Calculated properties

We ran HSE06+D3(BJ) on Sb substituting for S (site 1 of 3) in Ta4MoS3Se7 in Cm (1 in 9) (remark: doubtful: this method may have relaxed the cell to another structure than the given one) and found that its substitution energy is 2.48 eV.
We ran DFT (PBEsol) on the point defect Se_Te in SbGaS₂Te in Cc (sublattice concentration 1/6) and found that its substitution energy is -0.30 eV.
We ran r2SCAN meta-GGA on the point defect Al_Ge in GeCr₂VSe₆ in R3 (sublattice concentration 1/4) and found that its substitution energy is -2.06 eV.
We ran HSE06 hybrid DFT on Ga substituting for Al in Al2AsSb in I-42d (1 in 20) (remark: doubtful: it includes the strain energy of another functional's geometry) and found that its substitution energy is 0.21 eV.
We ran MACE-MPA-0 (machine-learned potential) on the point defect Mo_Cr in CrNi₇ in P4/mmm (sublattice concentration 1/4) and found that its substitution energy is -0.22 eV.
We ran DFT (PBEsol) on the point defect Al_Cr (site 2 of 2) in Cu₂Cr₃TaS₈ in P2/m (sublattice concentration 1/6) (remark: not the ground state) and found that its substitution energy is -0.70 eV.
When vanadium incorporated on the Zn sublattice (site 2 of 4) in Cd₃HgZn₄Te₈ in R3m (sublattice concentration 1/12) is calculated with DFT (PBEsol) (remark: doubtful: it relaxed to a cell whose proportions differ from the given one's by over 8%), the substitution energy is 1.61 eV.
We ran DFT (PBEsol) on the point defect Nb_Zn in spinel zinc gallium oxide (sublattice concentration 1/4) and found that its substitution energy is 2.51 eV.
We ran rVV10 on the point defect Bi_Te (next to 3 Cd and 1 Mg) in Mg₂Cd₂STe₃ in P1 (sublattice concentration 1/12) (remark: doubtful: it includes the strain energy of another functional's geometry) and found that its substitution energy is 1.96 eV.
When Al substituting for B in Mg2Rh5GaB2 in P4/mbm (1 in 8) is calculated with DFT (PBEsol), the substitution energy is 1.04 eV.
We ran PET-OMAD-S+D3(BJ) (machine-learned potential) on the point defect Ge_Ga (site 1 of 3) in In₃Ga₃As₂Sb₄ in Pmm2 (sublattice concentration 1/6) and found that its substitution energy is 0.68 eV.
When Ta substituting for Zr in Zr2PdAl in P4/mmm (1 in 16) is calculated with PET-MAD-S 1.6 (machine-learned potential), the substitution energy is 0.82 eV.